PBEsol on rescaled r2SCAN geometries run on Re (rhenium) (P63/mmc, hexagonal), interstitial N diffusion (remark: the same calculation in r2SCAN missed its lab check on diffusivities) finished: migration barrier for 3D diffusion without ZPE correction = 2.03 eV, Em for 3D diffusion (incl. r2SCAN ZPE) = 2.01 eV